Within HSE06 ΔSCF on r²SCAN geometries, the boron-hydrogen pair (B_Ge–Hᵢ) in germanium (at the measured lattice, charge 0, atom: Ge with 1 H at 1.74 Å, 3 Ge at 2.44 Å and 1 B at 3.04 Å, 1.7 Å from the defect) (remark: such values missed their lab check; one k-point can split like atoms by about 0.3 eV) is found to have a Ge 2p XPS chemical shift relative to the defect-free host of 0.67 eV.